DFT results

GGA-PBE run on Ba2AuAlCl8 (space group P4mm) finished: electronic density of states near the Fermi level (within about 0.4 eV) = 0.099 states/eV per atom
GGA-PBEsol run on monoclinic GaIn2N3 (space group Cm), -0.5% biaxial strain in the (010) plane (remark: doubtful: the gap is so narrow that the bands may be inverted) finished: effective mass of electrons = 0.03 m_0